Simulation summary

With DFT-r2SCAN, we obtain for hexagonal EuK3Si2O7 (#194) a ΔE_hull of 0.0 meV/atom, a crystal binding energy relative to isolated atoms of 5.39 eV per atom and a mass density of 3.46 g/cm3. As measured, EuK3Si2O7 (type A) has a density of 3.41 g/cm³ (single crystal). With DFT-HSE06, we obtain for trigonal Mg2BaP2 (#164) a calculated energy gap of 1.79 eV. With DFT-r2SCAN, we obtain for YAl3Ge3 (R-3) a single-crystal elastic constant C15 of -8.6 GPa. With DFT-r2SCAN, we obtain for tetragonal BiInPt2Ti2 (#122) a number of electrons in occupied 5p states per In atom of 2.5, a VBM-referenced center of mass of the occupied In 5p partial DOS of -2.44 eV, a number of electrons in occupied 6s states per Bi atom of 1.7, a VBM-referenced center of mass of the occupied Bi 6s partial DOS of -11.60 eV, a number of electrons in occupied 6p states per Bi atom of 3.6 and a VBM-referenced center of mass of the occupied Bi 6p partial DOS of -3.49 eV. With r²SCAN+rVV10, we obtain for monoclinic CuYKSe3 (#11) an E_f of -1.37 eV per atom. With r²SCAN+U, we obtain for trigonal CrPbLiCl6 (#163) an average spin moment per Cr atom including induced moments of 3 μ_B. Calculations on monoclinic TaZnSr2O6 (#12) with DFT-r2SCAN yield a number of electrons in occupied 3d states per Zn atom of 9.8, a centre of gravity of the occupied Zn 3d states with respect to the Fermi energy of -4.81 eV, a number of electrons in occupied 5d states per Ta atom of 2.4, a centre of gravity of the occupied Ta 5d states with respect to the Fermi energy of -3.48 eV, a number of electrons in occupied 2p states per O atom of 5.1 and a centre of gravity of the occupied O 2p states with respect to the Fermi energy of -2.00 eV. Calculations on cubic IrCoV6 (#200) with DFT-r2SCAN yield a V 3d partial density of states at the Fermi level per eV per V atom of 0.56, a Co 3d partial density of states at the Fermi level per eV per Co atom of 0.63 and an Ir 5d partial density of states at the Fermi level per eV per Ir atom of 0.13. Calculations on orthorhombic CsCrO3Cl (caesium chlorochromate) (#62) with DFT-r2SCAN yield an electric field gradient Vzz at Cs of -1.60 ×10²¹ V/m², a quadrupole asymmetry parameter for cesium of 0.80, an absolute value of eQV_zz/h at the cesium nucleus of 0.132 MHz, a highest zero-field quadrupole resonance frequency of the Cs nuclei of 0.026 MHz, an electric field gradient Vzz at Cr of 6.52 ×10²¹ V/m² and a quadrupole asymmetry parameter for chromium of 0.04. With DFT-r2SCAN, we obtain for monoclinic In3Ag2La (#12) a real part of the dielectric function at 633 nm of -9.5 and an Im(ε) at 633 nm of 24. Calculations on orthorhombic AuZnCsS2 (#67) with r²SCAN+rVV10 yield a ΔE_hull of 0.0 meV/atom, a crystal binding energy relative to isolated atoms of 3.43 eV per atom, a mass density of 5.96 g/cm3 and a DFT+SOC formation energy of -0.934 eV per atom. Calculations on monoclinic MnCe2Rb2Se6 (#12) with r²SCAN+rVV10 yield a magnetisation μ0M of 0.17 T.